hydroxylated α-cristobalite SiO2(101) (single silanols, 4.9 OH/nm²), C atom (in C2H5Zn; bonded to 3 H and C) of the adsorbed product of the step O-SiMe3* + ZnEt2 → O-ZnEt* + SiMe3Et (earlier: SiMe3(NMe2) binds at O-H and loses NMe2 as HNMe2), coverage 0.61 per nm²
functional: HSE06 ΔSCF on r²SCAN+rVV10 geometries
remark: not checked against measurements; the product may have lower forms
core-level C 1s binding-energy shift (relative to C bonded to 3 H and C in gaseous ZnEt2): -0.24 eV